Within DFT-r2SCAN, MgAgAu (Cmcm) is found to have an average Bader volume of Mg of 5.8 Å³, an average Bader volume of Ag of 19.5 Å³ and an average Bader volume of Au of 26.6 Å³.

CuInAl4Se8 (C2) was studied in r2SCAN shifted to the HSE06 gap, where its calculated absorption onset energy minus bandgap equals 0.55 eV, its lowest photon energy with direct absorption coefficient α_dir ≥ 10 μm⁻¹ equals 3.60 eV, its direct absorption coefficient at 589 nm equals 0.48 per μm and its ideal solar cell efficiency for a 0.5 μm thick absorber with direct absorption only equals 15.1 %.